Simulation summary

compound	theory	remark	E_segr vs the solute in its ground-state site in bulk Al (<0 = bound) [eV]
Si grain boundary diffusion along the Σ9 (221)[1-10] symmetric tilt boundary in fcc Al	RPBE	the same calculation in r2SCAN missed its lab check	-0.20